Simulation summary

compound & functional & remark & result \\
\hline
the reaction Ru(CH2)Cp(CO)2* → RuCp(CO)2* + CH2* on Ru(0001) & harmonic transition-state theory on r2SCAN+rVV10//rev-vdW-DF2 & the same calculation in rev-vdW-DF2 missed its lab check on barriers & log₁₀ of the forward rate constant k$_f$ (s⁻¹) at 200 °C 12.6; log₁₀ of the forward rate constant k$_f$ (s⁻¹) at 300 °C 12.6; log₁₀ of the forward rate constant k$_f$ (s⁻¹) at 400 °C 12.7; log10(k$_{rev}$/s⁻¹) at 300 °C, per site at unit coverages 4.6 \\
reaction NbH2Cp2* → NbHCp2* + H* on Si-terminated NbSi2(10-12) & harmonic transition-state theory on RPBE//rev-vdW-DF2 & - & log₁₀ of the forward rate constant k$_f$ (s⁻¹) at 200 °C 9.0; log₁₀ of the forward rate constant k$_f$ (s⁻¹) at 300 °C 9.8; log₁₀ of the forward rate constant k$_f$ (s⁻¹) at 400 °C 10.3; log10(k$_{rev}$/s⁻¹) at 300 °C, per site at unit coverages 9.9 \\
reaction W(CH3C(CH2)(CH3)N)((CH3)3CN)(N(CH3)2)2* → W((CH3)3CN)(N(CH3)2)2* + CH3C(CH2)(CH3)N* on W(110) & harmonic transition-state theory on RPBE//rev-vdW-DF2 & no saddle, as the path falls straight to the products & log₁₀ of the forward rate constant k$_f$ (s⁻¹) at 200 °C 10.3; log₁₀ of the forward rate constant k$_f$ (s⁻¹) at 300 °C 10.8; log₁₀ of the forward rate constant k$_f$ (s⁻¹) at 400 °C 11.1; log10(k$_{rev}$/s⁻¹) at 300 °C, per site at unit coverages -4.4 \\
reaction Ir(C2H4)2(Cp)* → Ir(C2H4)(Cp)* + C2H4* on Al/Ir-terminated IrAl(110) & harmonic transition-state theory on rev-vdW-DF2 & this method missed its lab check on barriers; only an estimate, as no saddle converged & log₁₀ of the forward rate constant k$_f$ (s⁻¹) at 200 °C -6.1; log₁₀ of the forward rate constant k$_f$ (s⁻¹) at 300 °C -2.5; log₁₀ of the forward rate constant k$_f$ (s⁻¹) at 400 °C 0.0; log10(k$_{rev}$/s⁻¹) at 300 °C, per site at unit coverages -21.8; log10 of the reactive sticking probability at 300 °C -14.7 \\